First-principles data

Pt-Ag-Cu-Zn compound PtAgCuZn (#25) by DFT-PBEsol => bulk modulus B 162 GPa